First-principles data

| crystal | system | theory | remark | highest occupied level relative to that of the polar Pca2_1 phase, aligned at the anions [eV] | E_CBM − E_CBM(polar Pca21 phase), aligned at the anions [eV] |
|---|---|---|---|---|---|
| tetragonal (P42/nmc) ZrO2 with Ca on 3.12% of the cation sites and W on 3.12% of the cation sites | stress-free, one quasi-random Zr30CaWO64 cell | HSE06 on r²SCAN+rVV10 geometries | not checked against measurements | -0.16 | 0.24 |
| tetragonal (P42/nmc) Hf0.5Zr0.5O2 doped with La on 6.25% of the cation sites, with compensating vacancies on 1.56% and uncompensated vacancies on 1.56% of the O sites | fully relaxed Hf15Zr15La2O62 supercell, one special quasi-random structure | HSE06 on r²SCAN+rVV10 geometries | not checked against measurements; the tetragonal cell is distorted, and is tetragonal only on average | -0.57 | 0.39 |
| monoclinic (P21/c) Hf0.75Zr0.25O2 with Ge on 3.12% of the cation sites | stress-free, one quasi-random Hf23Zr8GeO64 cell | HSE06 on r²SCAN+rVV10 geometries | not checked against measurements | 0.08 | -0.22 |
| Y-doped t-HfO2 (P42/nmc, 12.5% cation substitution, 3.12% of O sites vacant for charge compensation, dopants filling successive cation planes normal to the polar-phase c axis) | supercell of Hf28Y4O62, σ_ij = 0 for all components | HSE06 on r²SCAN+rVV10 geometries | not checked against measurements; a more distorted form of the stress-free polar phase is lower; the tetragonal cell is distorted, and is tetragonal only on average | -0.10 | 0.87 |